CGeSn2 in P63mc, (10-10) surface, 13.5 Å thick by PET-OMat-S (machine-learned potential) -> surface energy per unit area 0.4 J/m^2